First-principles data

Q: What does binary-encounter-Bethe (BEB) theory on G0W0 levels//ωB97X-D3(BJ) give for gaseous CH2FCHF (name: 1,2-difluoroethyl radical) (remark: not checked against measurements)?
A: The electron-impact ionization rate coefficient (Maxwellian electrons, kT = 2 eV) is 7.7e-17 m³/s, the electron-impact ionization rate coefficient (Maxwellian electrons, kT = 3 eV) is 7e-16 m³/s, the electron-impact ionization rate coefficient (Maxwellian electrons, kT = 5 eV) is 5.4e-15 m³/s and the electron-impact ionization rate coefficient (Maxwellian electrons, kT = 10 eV) is 3.5e-14 m³/s.

Q: What does binary-encounter-Bethe (BEB) theory on G0W0 levels//ωB97X-D3(BJ) give for gaseous Hf(EtCp) (name: (ethylcyclopentadienyl)hafnium) (remark: not checked against measurements)?
A: The electron-impact ionization rate coefficient (Maxwellian electrons, kT = 2 eV) is 4.4e-15 m³/s, the electron-impact ionization rate coefficient (Maxwellian electrons, kT = 3 eV) is 1.8e-14 m³/s, the electron-impact ionization rate coefficient (Maxwellian electrons, kT = 5 eV) is 6.6e-14 m³/s and the electron-impact ionization rate coefficient (Maxwellian electrons, kT = 10 eV) is 2.3e-13 m³/s.

Q: What does binary-encounter-Bethe (BEB) theory on G0W0 levels//ωB97X-D3(BJ) give for gaseous HfMe2 (name: dimethylhafnium) (remark: not checked against measurements; the spin-orbit correction may lower a closed shell slightly too much)?
A: The electron-impact ionization rate coefficient (Maxwellian electrons, kT = 2 eV) is 2e-15 m³/s, the electron-impact ionization rate coefficient (Maxwellian electrons, kT = 3 eV) is 9e-15 m³/s, the electron-impact ionization rate coefficient (Maxwellian electrons, kT = 5 eV) is 3.6e-14 m³/s and the electron-impact ionization rate coefficient (Maxwellian electrons, kT = 10 eV) is 1.3e-13 m³/s.

Task: estimate the binary-encounter-Bethe (BEB) theory on G0W0 levels//ωB97X-D3(BJ) result for gaseous InH2(NiPr2) (name: (diisopropylamido)dihydridoindium) (remark: not checked against measurements).
Answer: electron-impact ionization rate coefficient (Maxwellian electrons, kT = 2 eV) 7.9e-16 m³/s, electron-impact ionization rate coefficient (Maxwellian electrons, kT = 3 eV) 5.7e-15 m³/s, electron-impact ionization rate coefficient (Maxwellian electrons, kT = 5 eV) 3.5e-14 m³/s and electron-impact ionization rate coefficient (Maxwellian electrons, kT = 10 eV) 1.8e-13 m³/s

Q: What does binary-encounter-Bethe (BEB) theory on G0W0 levels//ωB97X-D3(BJ) give for gaseous SiCl2Br2 (name: dibromodichlorosilane) (remark: not checked against measurements)?
A: The electron-impact ionization rate coefficient (Maxwellian electrons, kT = 2 eV) is 3.4e-16 m³/s, the electron-impact ionization rate coefficient (Maxwellian electrons, kT = 3 eV) is 3.3e-15 m³/s, the electron-impact ionization rate coefficient (Maxwellian electrons, kT = 5 eV) is 2.4e-14 m³/s and the electron-impact ionization rate coefficient (Maxwellian electrons, kT = 10 eV) is 1.3e-13 m³/s.

Task: estimate the binary-encounter-Bethe (BEB) theory on Hartree-Fock orbitals with an ωB97M-V threshold result for gaseous NiCl2(NHMe2) (name: dichloro(dimethylamine)nickel) (remark: not checked against measurements; its ionization threshold is unsure).
Answer: electron-impact ionization rate coefficient (Maxwellian electrons, kT = 2 eV) 2.8e-16 m³/s

Q: What does binary-encounter-Bethe (BEB) theory on G0W0 levels//ωB97X-D3(BJ) give for gaseous Ti(NH2)(NMe2) (name: amido(dimethylamido)titanium) (remark: not checked against measurements; a structure keeps a stray imaginary mode)?
A: The electron-impact ionization rate coefficient (Maxwellian electrons, kT = 2 eV) is 1.4e-15 m³/s, the electron-impact ionization rate coefficient (Maxwellian electrons, kT = 3 eV) is 7.2e-15 m³/s, the electron-impact ionization rate coefficient (Maxwellian electrons, kT = 5 eV) is 3.3e-14 m³/s and the electron-impact ionization rate coefficient (Maxwellian electrons, kT = 10 eV) is 1.4e-13 m³/s.

Task: estimate the binary-encounter-Bethe (BEB) theory on G0W0 levels//ωB97X-D3(BJ) result for gaseous Sn(O)H (name: hydridooxotin) (remark: not checked against measurements).
Answer: electron-impact ionization rate coefficient (Maxwellian electrons, kT = 2 eV) 2.6e-16 m³/s, electron-impact ionization rate coefficient (Maxwellian electrons, kT = 3 eV) 1.9e-15 m³/s, electron-impact ionization rate coefficient (Maxwellian electrons, kT = 5 eV) 1.1e-14 m³/s and electron-impact ionization rate coefficient (Maxwellian electrons, kT = 10 eV) 5.2e-14 m³/s

Task: estimate the binary-encounter-Bethe (BEB) theory on G0W0 levels//ωB97X-D3(BJ) result for gaseous InCl2Br (name: bromodichloroindium) (remark: not checked against measurements).
Answer: electron-impact ionization rate coefficient (Maxwellian electrons, kT = 2 eV) 2.9e-16 m³/s, electron-impact ionization rate coefficient (Maxwellian electrons, kT = 3 eV) 2.9e-15 m³/s, electron-impact ionization rate coefficient (Maxwellian electrons, kT = 5 eV) 2e-14 m³/s and electron-impact ionization rate coefficient (Maxwellian electrons, kT = 10 eV) 1.1e-13 m³/s

Q: What does binary-encounter-Bethe (BEB) theory on G0W0 levels//ωB97X-D3(BJ) give for gaseous Zr(OMe)3(SMe) (name: (methanethiolato)trimethoxozirconium) (remark: not checked against measurements)?
A: The electron-impact ionization rate coefficient (Maxwellian electrons, kT = 2 eV) is 9.4e-16 m³/s, the electron-impact ionization rate coefficient (Maxwellian electrons, kT = 3 eV) is 6.7e-15 m³/s, the electron-impact ionization rate coefficient (Maxwellian electrons, kT = 5 eV) is 4e-14 m³/s and the electron-impact ionization rate coefficient (Maxwellian electrons, kT = 10 eV) is 1.9e-13 m³/s.

Task: estimate the binary-encounter-Bethe (BEB) theory on G0W0 levels//ωB97X-D3(BJ) result for gaseous 4-NCC6H4NH2 (name: 4-aminobenzonitrile) (remark: not checked against measurements).
Answer: electron-impact ionization rate coefficient (Maxwellian electrons, kT = 2 eV) 5.6e-16 m³/s, electron-impact ionization rate coefficient (Maxwellian electrons, kT = 3 eV) 4.1e-15 m³/s, electron-impact ionization rate coefficient (Maxwellian electrons, kT = 5 eV) 2.5e-14 m³/s and electron-impact ionization rate coefficient (Maxwellian electrons, kT = 10 eV) 1.3e-13 m³/s

Q: What does binary-encounter-Bethe (BEB) theory on Hartree-Fock orbitals with an ωB97M-V threshold give for gaseous Cu(OMe)2 (name: dimethoxocopper) (remark: not checked against measurements; its ionization threshold is unsure)?
A: The electron-impact ionization rate coefficient (Maxwellian electrons, kT = 2 eV) is 1.9e-16 m³/s and the electron-impact ionization rate coefficient (Maxwellian electrons, kT = 3 eV) is 1.6e-15 m³/s.